DFT results

According to DFT (r2SCAN), Cu2Te (dicopper telluride) (space group F-43m) has a theoretical energy gap of 0.00 eV. Experiment gives Cu2Te (phase not stated) an optical gap of 1.08 eV.
According to DFT (PBE), a sheet of Hf2TiSnS8 (+1.5% uniaxial strain in its plane, at right angles to a shortest lattice vector) has a theoretical energy gap of 0.66 eV.
At the hybrid DFT (HSE06) level, Hg5S2Se2Te (space group I-4m2) shows a theoretical energy gap of 0.00 eV.
At the DFT-LDA level, Al3Cu3MoW (space group Pmm2) (+0.8% uniaxial strain along [100]) shows a theoretical energy gap of 0.00 eV.
According to DFT (PBE), NbHf2CN2 (space group I4mm) has a theoretical energy gap of 0.00 eV.
According to PBE+D3(BJ), ScB7N8 (space group P-6m2) has a theoretical energy gap of 0.00 eV.
At the DFT-LDA level, ordered CuCl0.5I0.5 (space group P3m1) shows a theoretical energy gap of 0.19 eV.
At the MS2 level, ordered In0.5Al0.5P0.5Sb0.5 (space group P3m1) shows a theoretical energy gap of 0.48 eV.